Computed values

r2SCAN meta-GGA predicts that Ge_{P} (site 1 of 4) in triclinic Sn3PtP2 in P1 (dopant: Ge, 12.5%) has an average DOS within approximately ±0.4 eV of the Fermi level of 0.209 states/eV per atom.
SCAN gives Mg_{Cu} in hexagonal CuCaP in P63/mmc (site fraction 1/8) (remark: doubtful) an average DOS within approximately ±0.4 eV of the Fermi level of 0.209 states/eV per atom.
revPBE predicts that a neutral Te interstitial in TaWSe2Te2 in P3m1 (24-atom cell) (remark: doubtful: the cells may differ in a second way, such as a distortion that only some of them made, so their differences needn't come from the stated change) has an average DOS within approximately ±0.4 eV of the Fermi level of 0.194 states/eV per atom.
AM05 gives Hf_{Ca} in C15 Pd2Ca in Fd-3m (dopant: Hf, 25%) an average DOS within approximately ±0.4 eV of the Fermi level of 0.517 states/eV per atom.